HSE06-D3(BJ) on r²SCAN+rVV10 geometries predicts that a bilayer of H-WSTe (Te-W-S from the bottom) on WSe2 in AbA CbC stacking (sites lettered from the bottom, anions in capitals, strained to a common lattice) (remark: not checked against measurements; sensitive to the layer spacing, which this method didn't relax) has a relative stacking energy (AbA BaB set to zero) of 65.70 meV per unit cell. DFT-LDA gives a bilayer of WSSe (Se-W-S from the bottom) on WSSe (S-W-Se from the bottom) in AbA AcA stacking (site order: bottom to top, uppercase = anion) (remark: not checked against measurements) a relative stacking energy (AbA BaB set to zero) of 70.29 meV per unit cell and an interlayer spacing d (between the facing atomic planes) of 3.775 Å. rev-vdW-DF2 gives an antiparallel bilayer of MoS2 in AbA CbC stacking (site order: bottom to top, uppercase = anion) (remark: not checked against measurements; sensitive to the choice of valence shells) a relative stacking energy (AbA BaB set to zero) of 16.56 meV per unit cell and an interlayer spacing d (between the facing atomic planes) of 3.094 Å. HSE06-D3(BJ) on r²SCAN+rVV10 geometries gives a bilayer of WSSe (Se-W-S from the bottom) on MoSe2 in AbA AcA stacking (stacking listed bottom to top, anions in uppercase, layers strained to a common in-plane lattice constant) (remark: not checked against measurements; sensitive to the layer spacing, which this method didn't relax) a relative stacking energy (AbA BaB set to zero) of 132.43 meV per unit cell. optB86b-vdW predicts that a bilayer of MoSSe (S-Mo-Se from the bottom) on MoSSe (Se-Mo-S from the bottom) in AbA AcA stacking (site order: bottom to top, uppercase = anion) (remark: not checked against measurements; sensitive to the choice of valence shells) has a relative stacking energy (AbA BaB set to zero) of 69.44 meV per unit cell and an interlayer spacing d (between the facing atomic planes) of 3.596 Å. HSE06-D3(BJ) on r²SCAN+rVV10 geometries predicts that a bilayer of WSSe (Se-W-S from the bottom) on MoSSe (Se-Mo-S from the bottom) midway between AbA BaB and AbA CbC stacking (stacking listed bottom to top, anions in uppercase, layers strained to a common in-plane lattice constant) (remark: not checked against measurements; sensitive to the layer spacing, which this method didn't relax) has a relative stacking energy (AbA BaB set to zero) of 35.37 meV per unit cell. DFT-LDA gives an antiparallel bilayer of WSe2 in AbA AcA stacking (site order: bottom to top, uppercase = anion) (remark: not checked against measurements) a relative stacking energy (AbA BaB set to zero) of 73.96 meV per unit cell and an interlayer spacing d (between the facing atomic planes) of 3.763 Å. DFT-LDA predicts that an antiparallel bilayer of MoSe2 midway between AbA BaB and AbA CbC stacking (sites lettered from the bottom, anions in capitals) (remark: not checked against measurements) has a relative stacking energy (AbA BaB set to zero) of 32.53 meV per unit cell and an interlayer spacing d (between the facing atomic planes) of 3.224 Å.